Calculated properties

| crystal | space group | theory | remark | result |
|---|---|---|---|---|
| LaCeGeI2 | P3m1 | r2SCAN+rVV10 | - | NN Ce–Ge separation 3.05 Å; NN La–Ge separation 3.07 Å; NN Ce–I separation 3.27 Å; NN La–I separation 3.30 Å |
| Rb3Ce2HoS6 | C2/m | r2SCAN+rVV10 | - | electron density-of-states effective mass 1.3 m_0; N_c at 300 K 3.5e+19 cm^-3; energy separation to the next conduction band of the same spin 0.08 eV; separation between E_c↑ and E_c↓ 0.11 eV; effective hole mass for density of states calculations 14 m_0; effective density of states for holes at T = 300 K 1.3e+21 cm^-3 |
| ZnMnP2O7 | P-1 | r2SCAN+U | - | electron effective mass m* 0.47 m_0 |
| Ca3Cu2Al4 | C2/m | DFT (r2SCAN) | - | second-order elastic constant C11 70.4 GPa; second-order elastic constant C12 37.9 GPa; second-order elastic constant C13 32.5 GPa; second-order elastic constant C22 124 GPa; second-order elastic constant C23 37.0 GPa; second-order elastic constant C33 85.9 GPa |
| Cu3ScSe3 | R-3 | DFT (r2SCAN) | - | second-order elastic constant C11 118 GPa; second-order elastic constant C12 49.1 GPa; second-order elastic constant C13 42.6 GPa; second-order elastic constant C33 132 GPa; second-order elastic constant C44 28.6 GPa; second-order elastic constant C14 1.9 GPa |
| Sr2Pt7ZnP3 | I-4m2 | DFT (r2SCAN) | metallic, and in good metals electrons carry most of the heat | ratio of bulk to shear moduli (K/G) 2.90; speed of longitudinal sound waves 4.23 km/s; transverse speed of sound 2.06 km/s; Debye sound velocity v_D 2.31 km/s; Θ_D 266 K; κ_min 0.69 W/(m·K) |
| CaRhAl11 | C2/m | DFT (r2SCAN) | - | interband imaginary permittivity ε″ at 0.5 eV 146; interband imaginary permittivity ε″ at 0.75 eV 97; interband imaginary permittivity ε″ at 1 eV 65; interband imaginary permittivity ε″ at 1.25 eV 51; interband imaginary permittivity ε″ at 1.5 eV 42; interband imaginary permittivity ε″ at 2 eV 30 |
| Sc5AgGa2 | I4/mcm | DFT (r2SCAN) | - | L* 73; CIE a* 7; b* value 11; metric chroma C*_ab 14 |
| C10H6Cd2Cl4CuN4O4 | C2/c | r2SCAN+rVV10 | - | magnetic moment per atom 0.00 Bohr magnetons per atom |
| TaFe2Pt | I-4m2 | DFT (r2SCAN) | - | V/N 14.1 Å^3/atom |
| Li3NdSb2 | P-3m1 | DFT (r2SCAN) | - | real part of the dielectric constant at a wavelength of 633 nm 9.5; ε″(633 nm) 14 |
| Rb3Ca2PuO6 | C2/m | DFT (r2SCAN) | - | energy above the convex hull 0.0 meV/atom; E_coh 4.83 eV per atom; theoretical density 5.48 g/cm^3; formation energy E_f calculated with spin–orbit coupling (SOC) -2.636 eV per atom |